DFT results

Slack's formula on r2SCAN+U's elastic constants predicts that Cu5O2(AsO4)2 (P-1) has a lattice thermal conductivity at 300 K by Slack's formula of 3.1 W/(m K).
Slack's formula on r2SCAN's elastic constants gives La2Si3O9 (P63/m, hexagonal) a lattice thermal conductivity at 300 K by Slack's formula of 2.05 W/(m K).
Slack's formula on r2SCAN's elastic constants predicts that BiInO3 (bismuth indate) (Pna21, orthorhombic) has a lattice thermal conductivity at 300 K by Slack's formula of 2.64 W/(m K).
Slack's formula on r2SCAN's elastic constants gives BaZnCl4 (Pbcn, orthorhombic) a lattice thermal conductivity at 300 K by Slack's formula of 0.4 W/(m K).
Slack's formula on r2SCAN+U's elastic constants gives BaV3O8 (P21/m, monoclinic) a lattice thermal conductivity at 300 K by Slack's formula of 1.7 W/(m K).
Slack's formula on r2SCAN's elastic constants gives zircon-type ZrSiO4 a lattice thermal conductivity at 300 K by Slack's formula of 15.5 W/(m K). In experiments on ZrSiO4 (I41/amd), the thermal conductivity is 5.02 W/(m K) (zircon, ceramic, 298 K).